* In₂Ga₃AlN₆ (Cm), +1.5% (100) biaxial strain, out-of-plane dimension fixed: BLYP computed band gap 0.8 eV
* Sc2InN3 (C2/m): optB88-vdW (remark: doubtful: it includes the strain energy of another functional's geometry) formation energy per atom -1.4 eV atom⁻¹